When a (110)-oriented surface of tetragonal Ti2TaGe (P4/mmm) (film 4.7 angstroms in thickness) is calculated with HSE12+SOC, the density of states N(E) averaged over approximately EF ± 0.2 eV is 0.480 states/eV per atom.
We ran r2SCAN on the (10-11) surface of Pt3Cu2 (R-3m) (9.4 Å film) and found that its density of states N(E) averaged over approximately EF ± 0.2 eV is 0.977 states/eV per atom.
When a (11-20)-oriented surface of trigonal Co2BiO6 (P-31m) (film 9.7 angstroms in thickness) is calculated with LDA, the density of states N(E) averaged over approximately EF ± 0.2 eV is 0.673 states/eV per atom, the spin polarisation near the Fermi level is -32.98 % and the maximum local spin moment is 1.104 μB.
When the (11-20) surface of BaSrPdAl (R3m) (8.8 Å film) is calculated with HSE03, the density of states N(E) averaged over approximately EF ± 0.2 eV is 0.875 states/eV per atom.
When a (001)-oriented surface of tetragonal DyAgTe2 (P-421m) (film 4.7 angstroms in thickness) is calculated with PBEsol (remark: doubtful), the density of states N(E) averaged over approximately EF ± 0.2 eV is 2.093 states/eV per atom.
When the (11-20) surface of Zr4RuAlC2 (P-6m2) (8.1 Å film) is calculated with r2SCAN+SOC, the density of states N(E) averaged over approximately EF ± 0.2 eV is 0.606 states/eV per atom.
We ran TASK on a (010)-oriented surface of monoclinic PtNiGe2 (P21/m) (film 9.0 angstroms in thickness) and found that its density of states N(E) averaged over approximately EF ± 0.2 eV is 0.438 states/eV per atom.
When a two-dimensional structure of hexagonal Fe2Ga2S5 (P63/mmc) (1 monolayer) is calculated with LDA (remark: not the ground state; doubtful: the cells may differ in a second way, such as a distortion that only some of them made, so their differences needn't come from the stated change), the density of states N(E) averaged over approximately EF ± 0.2 eV is 0.844 states/eV per atom.
When the (100) surface of Mg7Sn (I4/mmm) (11.2 Å film) is calculated with vdW-DF-cx (remark: doubtful), the density of states N(E) averaged over approximately EF ± 0.2 eV is 0.481 states/eV per atom.
We ran r2SCAN on rhombohedral YRh2PdGa4 (R-3m) and found that its density of states N(E) averaged over approximately EF ± 0.2 eV is 0.413 states/eV per atom.
We ran MS1 on ScZrTiAl (P4/nmm) and found that its density of states N(E) averaged over approximately EF ± 0.2 eV is 0.865 states/eV per atom.
When the (110) surface of Ti8Ta (I4/mmm) (6.1 Å film) is calculated with vdW-DF-C09, the density of states N(E) averaged over approximately EF ± 0.2 eV is 2.018 states/eV per atom.